{"compound": "PbRhO3 (lead rhodium oxide)", "space_group": "Fd-3m", "method": "r²SCAN", "E_f [eV per atom]": -1.00}
{"compound": "Mn3FeAl11 intermetallic", "space_group": "P1", "system": "non-spin-polarized", "method": "r²SCAN", "E_f [eV per atom]": -0.19}
{"compound": "Zr2Zn2Sn", "space_group": "Cm", "method": "r²SCAN", "E_f [eV per atom]": -0.43}
{"compound": "SnSiO4", "space_group": "P2_1", "method": "r2SCAN+rVV10", "E_f [eV per atom]": -2.44}
{"compound": "Pt2Se (platinum selenide)", "space_group": "R-3m", "method": "r2SCAN+rVV10", "E_f [eV per atom]": 0.00}
{"compound": "FeCuAsI", "space_group": "Cm", "method": "r2SCAN+rVV10", "E_f [eV per atom]": 0.07}
{"compound": "InI3 (indium iodide)", "space_group": "R-3", "method": "HSEsol", "E_f [eV per atom]": -0.59, "lab value": "InI3 (monoclinic, P21/c): formation enthalpy -234.7 kJ/mol (298 K)"}
{"compound": "Mn2GeSe5", "space_group": "P-1", "method": "r2SCAN+rVV10", "E_f [eV per atom]": -0.57}
{"compound": "Fe2CuBe2Al intermetallic", "space_group": "P4/mmm", "method": "r²SCAN", "E_f [eV per atom]": -0.13}
{"compound": "BiP2O6F", "space_group": "P-1", "method": "r2SCAN+rVV10", "E_f [eV per atom]": -2.23}
{"compound": "MgV2O6 (magnesium vanadium oxide)", "space_group": "Cmce", "method": "r2SCAN+rVV10", "E_f [eV per atom]": -2.69, "lab value": "MgV2O6 (C2/m): formation enthalpy -2202 kJ/mol (298 K)"}
{"compound": "Zr3O5Se", "space_group": "Pmmn", "method": "r2SCAN+rVV10", "E_f [eV per atom]": -3.40}
{"compound": "Be4Ni3Al5O16 (beryllium nickel aluminum oxide)", "space_group": "P1", "method": "r2SCAN+U", "E_f [eV per atom]": -2.63}
{"compound": "Ho2Cr2O7 (holmium chromium oxide)", "space_group": "P1", "method": "r2SCAN+U", "E_f [eV per atom]": -2.99}
{"compound": "CeMnFeB6 (cerium manganese iron boride)", "space_group": "Pmmm", "method": "r²SCAN", "E_f [eV per atom]": -0.54}
{"compound": "α-NaFeO2", "space_group": "R-3m", "method": "r2SCAN+U+rVV10", "E_f [eV per atom]": -1.80, "lab value": "formation enthalpy -698 kJ/mol (trigonal, 298 K)"}
{"compound": "Sr3Mo2Al3 intermetallic", "space_group": "Cmcm", "method": "r²SCAN", "E_f [eV per atom]": 0.22}
{"compound": "BaCaS2 (barium calcium sulfide)", "space_group": "P6_3/mmc", "method": "r²SCAN", "E_f [eV per atom]": -2.21}
{"compound": "VMoF8 (vanadium molybdenum fluoride)", "space_group": "P-1", "method": "r2SCAN+U+rVV10", "E_f [eV per atom]": -2.84}
{"compound": "Zn5CN2", "space_group": "P222_1", "method": "r2SCAN+rVV10", "E_f [eV per atom]": -0.05}
{"compound": "Sb2B3N3Te2Br2", "space_group": "P321", "method": "r2SCAN+rVV10", "E_f [eV per atom]": -0.88}
{"compound": "Sr5C2Te", "space_group": "P2/c", "method": "r²SCAN", "E_f [eV per atom]": -0.54}
{"compound": "Co4NiRh intermetallic", "space_group": "P-6", "method": "r²SCAN", "E_f [eV per atom]": 0.00}
{"compound": "DyV2O4 (dysprosium vanadium oxide)", "space_group": "I4_1md", "method": "r2SCAN+U", "E_f [eV per atom]": -2.87}